DFT results

Formula, Space group, Functional, Remark, ω_max(Γ) [cm-1]
B4P2AsSb, "Cm, no. 8", GFN1-xTB (tight binding), without LO-TO splitting, 764